First-principles data

Compound	Symmetry	Case	Theory	Remark	Result
cubic Sc2O3	Ia-3	point defect C_{O}, in the growth that favours it most, with chemical potentials relative to the elements of 0 eV for C and -5.36 eV for O	r2SCAN with HSE06 band edges	not checked against measurements	defect formation energy at the valence band maximum (q = +3) -4.56 eV; defect formation energy at the valence band maximum (q = +2) -2.04 eV; defect formation energy at the valence band maximum (q = +1) 0.82 eV; defect formation energy at the valence band maximum (q = -1) 7.03 eV; defect formation energy at the valence band maximum (q = -2) 10.83 eV
Si2ON2	Cmc21	Co on Si's site, in the growth that favours it most, with chemical potentials relative to the elements of 0 eV for Co and -1.69 eV for Si	r2SCAN with HSE06 band edges	the defect may not keep this charge in a larger cell; not checked against measurements	defect formation energy at the valence band maximum (q = +2) 4.69 eV